Simulation summary

Q: What does PBEsol give for RbNiO6I (P312, no. 149) (remark: doubtful)?
A: The static dielectric constant ε0 is 8.3.

Task: estimate the PBEsol result for ordered Cd0.75Zn0.25Te (P-43m, no. 215) (remark: doubtful).
Answer: static dielectric constant ε0 12.4

Task: estimate the r2SCAN result for InAlO3 (R3c, no. 161) (-0.5% isotropic strain within the (0001) plane).
Answer: static dielectric constant ε0 12.6

Task: estimate the PBEsol result for MgBeCd2Te4 (P3m1, no. 156) (remark: doubtful).
Answer: static dielectric constant ε0 10.0

Q: What does r2SCAN give for K2UO4 (I4/mmm)?
A: The static dielectric constant ε0 is 11.9.

Q: What does PBEsol give for LiGeBiS3 (P3m1) (remark: doubtful)?
A: The static dielectric constant ε0 is 95.1.

Task: estimate the r2SCAN result for La2SiO5 (lanthanum oxyorthosilicate) (C2/c, no. 15) (-3% isotropic strain within the (001) plane).
Answer: static dielectric constant ε0 16.9

Q: What does PBEsol give for CsZnCoH6 (P312, no. 149)?
A: The static dielectric constant ε0 is 11.1.

Q: What does PBEsol give for SrMg3SiN4 (Cm, no. 8)?
A: The static dielectric constant ε0 is 15.1.

Q: What does PBEsol give for CuBiO2 (P21/m) (-2.25% biaxial strain in the (001) plane) (remark: doubtful)?
A: The static dielectric constant ε0 is 23.2.

Task: estimate the PBEsol result for ordered MgS0.5Se0.25Te0.25 (P3m1, no. 156).
Answer: static dielectric constant ε0 7.6

Q: What does PBEsol give for GaVO4 (gallium vanadate) (I4_1/amd, no. 141)?
A: The static dielectric constant ε0 is 11.9.

Task: estimate the PBEsol result for Rb2HCl (P4/mmm).
Answer: static dielectric constant ε0 11.6

Q: What does PBEsol give for KScSSe (R3m, no. 160)?
A: The static dielectric constant ε0 is 14.9.

Task: estimate the AM05 result for KAg3HfTe4 (P-43m).
Answer: static dielectric constant ε0 6.9

Task: estimate the PBEsol result for Ba2ZrSnO6 (P4/mmm, no. 123).
Answer: static dielectric constant ε0 34.0

Task: estimate the PBEsol result for ordered MgSe0.5Te0.5 (P-4m2, no. 115).
Answer: static dielectric constant ε0 7.7

Task: estimate the r2SCAN result for Cs2SeI6 (Fm-3m).
Answer: static dielectric constant ε0 9.5

Q: What does PBEsol give for K3BrI2 (Imm2, no. 44)?
A: The static dielectric constant ε0 is 3.6.

Task: estimate the PBEsol result for wurtzite aluminum arsenide (P6_3mc, no. 186).
Answer: static dielectric constant ε0 11.5
When AlAs (zincblende, F-43m) is measured, the static permittivity is 10.06.

Task: estimate the PBEsol result for InGa2Al3N6 (P3m1, no. 156) (-2.25% isotropic strain within the (0001) plane) (remark: doubtful).
Answer: static dielectric constant ε0 9.8

Q: What does PBEsol give for ordered Sc0.5Ga0.25Al0.25N (Cm, no. 8)?
A: The static dielectric constant ε0 is 52.1.

Task: estimate the PBEsol result for CaSnCl6 (P312).
Answer: static dielectric constant ε0 7.8

Q: What does PBEsol give for InBr2I (P6_3/mmc, no. 194) (remark: doubtful: it relaxed to a cell whose proportions differ from the given one's by over 8%)?
A: The static dielectric constant ε0 is 12.5.